With r2SCAN molecular dynamics, we obtain for one impact of a neutral 25 eV H atom on F-passivated 2×1 Si(100) surface with each dimer atom capped by a single F (normal incidence at 0 K, aimed 0.1 Å off the highest Si, the path missing an F 1.5 Å above the top by 0.59 Å and a top-level Si by 0.10 Å, when the force on the projectile is largest) (remark: the pseudopotentials make the closest collision's repulsion too low; one trajectory, not a mean) a rNN(projectile–Si) of 0.74 angstrom and a kinetic energy carried by the projectile of 4.64 eV.